Simulation summary

Q: What does HSE06 hybrid DFT give for O_i near the a-SiO2/a-InGaZnO4 interface (distance to interface 1 = 3.7 Å, in a-InGaZnO4, CN(O) = 1 at q = +2, CN(Ga) = 2 and CN(In) = 1 at q = -2) (remark: one site in one model; its depth differs with its charge)?
A: The net spin magnetic moment in charge state +2 is 2 μ_B, the nearest-neighbor distance of the O atom, to O, charge state +2 is 1.189 angstrom, the intrinsic atomic orbital (IAO) partial charge of O in charge state +2 is 0.00 e and the highest Hirshfeld atomic spin density, on O, q = +2 is 1.04 μ_B.

Q: What does HSE06 band edges on the r2SCAN+rVV10 line-up give for a shorted capacitor with a tetragonal PbTiO3 (001) ferroelectric layer (P4mm) on SrRuO3(001) with SrO termination and under Pt(001) (film of 17 cation planes, TiO2-terminated on both sides, cubic SrRuO3 perovskite and fcc platinum adopting the film's in-plane lattice, abrupt single-domain model, polarized away from the top interface) (remark: this method missed its lab check; carriers spilled into the film in r2SCAN+rVV10, so barriers and fields reflect a pinned band edge, not the interface)?
A: The electron SBH at the interface on the tail side of the polarization vector is 1.15 eV, the electron injection barrier at the electrode to which the polarization points is 0.09 eV, the p-type SBH (polarization away from the interface) is 1.73 eV and the hole injection barrier at the electrode to which the polarization points is 2.80 eV.

Q: What does HSE06 on r2SCAN+rVV10 geometries give for Hf0.5Zr0.5O2:La,P (3.12 and 3.12 cat%, respectively) in the monoclinic P21/c phase (fully relaxed Hf15Zr15LaPO64 supercell, one special quasi-random structure) (remark: not checked against measurements)?
A: The top of the occupied states relative to that of the polar Pca2_1 phase, anion-aligned is -0.03 eV and the conduction-band-minimum shift from the polar Pca21 phase's value, anion-aligned is -0.04 eV.

Task: estimate the PBE0-D3(BJ)//ωB97X-D3(BJ) result for the reactant complex of the gas-phase protolysis Rh(EtCp)(cod) + HCOOH → Rh(HCOO)(cod) + EtCpH (singlet; EtCpH: 1-ethylcyclopentadiene, cod: 1,5-cyclooctadiene) (remark: not checked against measurements).
Answer: ΔH(298 K) relative to separated reactants -33.4 kJ/mol

Q: What does HSE06 hybrid DFT give for C on O's site next to Sr on Hf's site in HfO2 (Pca21) (in its lowest form at each charge) (remark: the supercell may bias an open shell's anisotropy; not checked against measurements)?
A: The E_f(strained) − E_f(unstrained) for q = -1 at EF = E_VBM, hydrostatic ΔV/V0 = -1.5% is 353 meV, the E_f(strained) − E_f(unstrained) for q = -1 at EF = E_VBM, hydrostatic ΔV/V0 = +1.5% is -342 meV, the ΔE_form (-2% biaxial strain, (001) plane, q = -1, EF at VBM) is 453 meV, the ΔE_form (+2% biaxial strain, (001) plane, q = -1, EF at VBM) is -458 meV, the formation energy change ΔE_form at the VBM for defect charge -1 (uniaxial stress ∥ [100], -1% strain) is 80 meV and the formation energy change ΔE_form at the VBM for defect charge -1 (uniaxial stress ∥ [100], +1% strain) is -78 meV.

Task: estimate the DFT (PBEsol) result for Y/Rh(110) (single adatom) (remark: the same calculation in r2SCAN+rVV10 missed its lab check on barriers).
Answer: activation energy for adatom hopping along the easiest direction 0.098 eV, second-lowest directional hopping barrier for surface diffusion 1.253 eV and barrier for replacement of a surface-layer atom by the adatom (exchange process) 0.662 eV

Task: estimate the LAK on r2SCAN geometries result for an O atom (bonded to 4 In; 3.36 Å from the defect) at an O vacancy (charge +2; the missing O was bonded to 4 In; nearest metals In at 2.4 Å, In at 2.4 Å, In at 2.4 Å, In at 2.5 Å and In at 3.1 Å) in In2O3 in the amorphous phase (remark: such values missed their lab check; a learned potential made the glass).
Answer: oxygen-17 quadrupolar coupling C_Q 2.21 MHz

Q: What does rev-vdW-DF2 give for the sublimation reaction 2 Dy(C5H5)2Cl(s) → Dy2C20Cl2H20(g) (chain structure, space group P212121, 4 formula units per primitive cell) (remark: this method missed its lab check on differences between like compounds; probably too high, as the crystal has no thermal expansion or disorder; a very soft mode may overstate the entropy and pressure)?
A: The solid-to-vapor entropy change at 1 bar and 298 K is 243 J/(mol K).